At the HSE level, Si on Zr's site next to Ta on Zr's site in monoclinic ZrO2 (P21/c) (in its lowest form at each charge) (remark: not checked against measurements) shows a lowest principal value of the elastic dipole (positive if it expands the crystal) (charge -1, Fermi level at the valence band top) of -6.5 eV, a middle principal value of the elastic dipole (positive if it expands the crystal) (charge -1, Fermi level at the valence band top) of 3.0 eV and a highest principal value of the elastic dipole (positive if it expands the crystal) (charge -1, Fermi level at the valence band top) of 7.6 eV.
According to LAK on r2SCAN geometries, an O atom (bonded to 3 In at 2.07 to 2.09 Å) in In-Zn-O in the amorphous phase (In:Zn at. ratio 2:1) (pristine, quenched model 7) (remark: such values missed their lab check; a learned potential made the glass) has a quadrupole coupling C_Q of ¹⁷O of 3.99 MHz.
At the r²SCAN level, an O atom (bonded to 2 In and 1 Ga; 2.92 Å from the defect) at an O vacancy (charge +2; the missing O was bonded to 1 In and 2 Ga; nearest metals Ga at 2.1 Å, Ga at 2.4 Å, Ga at 2.8 Å, In at 3.2 Å and Ga at 3.4 Å) in amorphous In-Ga oxide (In:Ga = 1:2) (remark: such values missed their lab check; a learned potential made the glass; includes a lasting rearrangement of the glass) shows a quadrupole coupling C_Q of ¹⁷O of 5.08 MHz and a field-gradient asymmetry η of 0.30.
At the ωB97X-D3(BJ) level, the transition state of the gas-phase protolysis Pt(CH3)3Cp + CH3CH2OH → Pt(CH3CH2O)(CH3)2Cp + CH4 (S = 0 pathway) shows a Pt-C distance (breaking bond) of 2.34 Å, a Pt-C Mayer bond order (breaking bond) of 0.43, a H-O distance (breaking bond) of 1.33 Å, a H-O Mayer bond order (breaking bond) of 0.34, a Pt-O distance (forming bond) of 2.16 Å and a Pt-O Mayer bond order (forming bond) of 0.36.
According to RPBE//r2SCAN+rVV10, the reaction Ga (second layer) + Si (top layer) → Ga (top layer) + Si (second layer) (direct exchange between the top two layers; the two bonded atoms swap places directly, with no adatom or vacancy to help) on clean strained Si(001)-(2×1), ε∥ = −3.0% (surface supercell of 2.22 nm²) (remark: not checked against measurements; the reference surface relaxed to a lower form) has a reaction energy of -0.72 eV and a reaction energy (to the product, at the best site found) of -0.57 eV.
At the PBEsol on r2SCAN+rVV10 geometries level, a vacuum-separated ZrO2 (111) slab containing 6 cation planes and constructed from the non-centrosymmetric orthorhombic structure (space group Pca2_1) (P ∥ c, 1 × (OH⁻ at +P, H⁺ at −P), 2 Gd_Zr + 1 V_O per 46 Å² cell, dopants in the +P surface cation layer) (remark: not checked against measurements; includes a lasting rearrangement of the host; sensitive to the arrangement of H) shows a change on doping in the vacuum-level step (polarization's positive face minus polarization's negative face) of -0.79 eV.
According to G0W0@ωB97X-D3(BJ)//ωB97X-D3(BJ), gaseous As(CF3)3 (name: tris(trifluoromethyl)arsine) has a binding energy of occupied level 1 (counted from the highest, with levels of like energy grouped) of 11.5 eV, a binding energy of occupied level 2 (counted from the highest, with levels of like energy grouped) of 13.0 eV, a binding energy of occupied level 3 (counted from the highest, with levels of like energy grouped) of 15.8 eV, a binding energy of occupied level 4 (counted from the highest, with levels of like energy grouped) of 16.2 eV, a binding energy of occupied level 5 (counted from the highest, with levels of like energy grouped) of 16.6 eV and a binding energy of occupied level 6 (counted from the highest, with levels of like energy grouped) of 17.4 eV.
At the r2SCAN molecular dynamics level, the recoil ejection of CuH from the surface of initially bare Cu(110), then modified (added H: 1.4 per nm²) (kick along the outward normal to the group CuH as a whole with ligands that it shared with its neighbours, which has 7 Cu-Cu and 2 H-Cu bonds to the surface and whose Cu lies 0.51 Å below the highest atom, 0.72 nm² cell at 0 K, one trajectory after a recoil of 4.787 eV) shows a force pulling the CuH back (at 151.06 fs) of 0.61 eV/Å and a force pulling the CuH back (at 195.06 fs) of 0.18 eV/Å.
At the DD-PBE0 on HSE06 geometries level, N on Ge's site next to a vacancy of Ge in diamond-cubic Ge (Fd-3m) (at the measured lattice, charge 0, spin 1/2, about Cs symmetry, nucleus: Ge with 4 Ge at 2.45 to 2.46 Å, 4.13 Å from the atom with the most spin) (remark: probably depends on the cell's size; sensitive to the k-mesh; rough, as it's sensitive to the k-mesh; the isotropic part lacks core polarization) shows an isotropic ⁷³Ge hyperfine coupling a of -5.55 MHz and an axial ⁷³Ge hyperfine coupling b (A∥ = a + 2b) of -2.07 MHz.
At the r2SCAN molecular dynamics level, one impact of a neutral 15 eV Ar atom on bare GaN(10-10) (incident along the normal, on a line that passes 1.79 Å from N at the top and 1.80 Å from Ga 0.3 Å below the top, slab at 0 K, depths below the host's highest atom, negative above it) (remark: one trajectory, not a mean) shows a kinetic energy of the slab (at 63.2 fs) of 5.38 eV, a kinetic energy of the slab (at 79.8 fs) of 2.79 eV, a kinetic energy of the slab (at 93.9 fs) of 2.67 eV, a kinetic energy of the slab (at 107.9 fs) of 4.21 eV, a kinetic energy of the slab (at 121.9 fs) of 4.37 eV and a kinetic energy of the slab (at 163.3 fs) of 5.31 eV.
According to RPBE//rev-vdW-DF2, the conversion of adsorbed CH3CH2I to adsorbed CH2CH2I plus adsorbed hydrogen on Ru(0001) covered beforehand by 2.9 TMM per nm² (1.02 nm² cell, tmm: trimethylenemethane) (remark: it binds differently on the clean surface; the clean surface's value is doubtful; further bonds break past the saddle) has an energy of the transition state less that on the clean surface, both relative to the gas of 2.76 eV.
According to r2SCAN+rVV10, wurtzite ZnO doped with 8.33% Cd on the cation sites (single-domain (0001) epitaxial film, +3% biaxial strain, alloy modeled by one Zn44Cd4O48 SQS) (remark: not checked against measurements) has an elastic constant C11 of 195 GPa, an elastic constant C12 of 118 GPa, an elastic constant C13 of 106 GPa, an elastic constant C33 of 148 GPa and an elastic constant C44 of 41 GPa.
According to LAK on r2SCAN geometries, a Ga atom (bonded to 5 O; to 4 O without the defect; 2.98 Å from the defect) at interstitial H (charge -1; as a hydroxyl; nearest metals Ga at 2.4 Å, Ga at 2.4 Å, Ga at 2.6 Å, Ga at 2.9 Å and Ga at 3.0 Å) in amorphous Ga-Zn oxide (Ga:Zn = 2:1) (remark: such values missed their lab check; a learned potential made the glass; metals trap two of the electrons; includes a lasting rearrangement of the glass) has a quadrupole coupling C_Q of ⁷¹Ga of -20.1 MHz.
At the harmonic transition-state theory on RPBE//rev-vdW-DF2 level, the reaction Cu(P(CH3)3)(acac)* → Cu(acac)* + P(CH3)3* on Al/Cu-terminated θ-CuAl2(101) (acac: acetylacetonate) shows a log10 of the forward rate constant in s⁻¹ (200 °C) of 9.2, a log10 of the forward rate constant in s⁻¹ (300 °C) of 9.8, a log10 of the forward rate constant in s⁻¹ (400 °C) of 10.3, a log10 of the backward rate constant in s⁻¹ (300 °C, per site at unit coverages) of 3.9 and a log10 of the reaction probability per collision from the gas (300 °C) of -1.7.
According to CCSD(T)//ωB97X-D3(BJ), the gas-phase protolysis TiHCpCl2 + H2 → TiH2CpCl + HCl (remark: the same calculation in ωB97M-V missed its lab check on activation energies; the saddle lies below the separated products; its basis overbinds saddles with such heavy atoms, so the barrier is probably too low) has an activation enthalpy at 298 K (from separated reactants, singlet path) of 171.4 kJ/mol.
According to GGA-PBEsol, the band of the O-H stretch of hydrogen-bonded OH bonded to Ti (the higher in wavenumber of 2 such; one mode per cell) on hydroxylated anatase TiO2(001) at a terminal-OH coverage of 4.7 per square nanometre (simulation cell of 1.3 nm²) (remark: not checked against measurements; the real surface's full reconstruction is left out) has an infrared intensity (per cell, field normal to the surface) of 11 km/mol.